First-principles data

rhombohedral CdThN2 [R-3m] / r²SCAN / ρ: 7.89 g/cm3 / energy of cohesion: 5.08 eV/atom
Pd5AgP [P4/mmm] / r²SCAN / ρ: 10.38 g/cm3 / energy of cohesion: 4.13 eV/atom / density of states at the Fermi level: 0.359 per eV per atom